r²SCAN+rVV10 gives the reaction O-SiHMe(OEt)* + O3 → O-SiMe(OEt)(OOOH)* (oxidant's insertion; following O-H* + SiHMe(OEt)2 → O-SiHMe(OEt)* + EtOH; the grafted Si is bonded to one O of the surface) on hydroxylated (101) surface of α-cristobalite SiO2, 4.9 OH nm⁻², all single silanols (surface supercell of 1.63 nm²) a transition-state interatomic distance of the Si–O bond made in the reaction of 3.92 Å, a transition-state interatomic distance of the H–O bond made in the reaction of 1.50 Å, a transition-state interatomic distance of the Si–H bond broken in the reaction of 1.60 Å and a lower bound on ν‡ (imaginary mode, absolute value) of 170 1/cm.